Crystal	Space group	Case	Functional	Remark	Substitutional energy [eV]
Ti3AlB4	Pmmm	In substituting for Al, 1 in 4	LDA	doubtful: it includes the strain energy of another functional's geometry	1.00
Zn3BeO4	Pmn21, #31	Cd at the Zn position (site 2 of 2), substitution level 1/12	SevenNet-l3i5 (machine-learned potential)	-	1.19
AlCu4Hf	F-43m, #216	Ag at the Cu position, substitution level 1/16	HSE06	-	0.70
Ba2AuO2Br	R-3m	S substituting for Br, 1 in 4	r2SCAN+D3(BJ)-ATM	-	2.62
HgAg2SiSSe3	Cm, #8	Br at the S position, substitution level 1/4	HSE06	-	0.74
Cu2CaO4	Pmna, #53	Cd at the Cu position, substitution level 1/8	PBEsol	doubtful: two programs disagree under PBEsol	0.66
In8Te4Se3S	P3m1, #156	Sb at the Te position (site 1 of 4), substitution level 1/12	r2SCAN+D3(BJ)-ATM	-	1.50
Cu3SbTe4	I-42m, #121	Ag at the Cu position (site 2 of 2), substitution level 1/12	rev-vdW-DF2	doubtful: it includes the strain energy of another functional's geometry	0.14
AgK2Fr3Sb2	R-3m, #166	Sn at the Sb position, substitution level 1/8	PBEsol	-	1.37
Mg2Mo3O8	P63mc	Sc substituting for Mo, 1 in 6	r2SCAN	doubtful: it includes the strain energy of another functional's geometry	-3.18
Sn2Pb3S3Se2	Cm, #8	I at the Se position (next to 6 Pb), substitution level 1/6	HSE06	doubtful: it includes the strain energy of another functional's geometry	0.83
trirutile-type magnesium tantalate	-	Sb at the Ta position, substitution level 1/8	r2SCAN+D3(BJ)-ATM	-	5.33